Calculated properties

Task: estimate the PET-MAD-S 1.6 (machine-learned potential) result for tetragonal La2Pd3Pt9Sb2 [No. 139].
Answer: shear modulus (VRH average) 51.05 GPa, Young's modulus (Voigt–Reuss–Hill average) 137.8 GPa, maximum zone-centre vibrational frequency of the computational cell 172.9 cm^-1, energy relative to the composition-weighted average of LaPd6Sb and LaPt6Sb in their P4/mmm forms -19.14 meV per atom, ν_VRH 0.349 and longitudinal sound velocity v_l (polycrystalline) 3.798 km s⁻¹

Task: estimate the r²SCAN+SOC result for tetragonal ScPd7Ga2(100) surface [No. 139] (thickness t = 8.0 Å) (remark: doubtful: it includes the strain energy of another functional's geometry).
Answer: surface energy per unit area 1.61 J m⁻²

Task: estimate the AM05 result for monoclinic PtAuAl2 [No. 14].
Answer: calculated energy gap 0.00 eV

Q: What does HSE06 give for the (001) surface of Sr2CdO3 [Immm] (10.4 Å film)?
A: The calculated min. direct gap is 2.187 eV.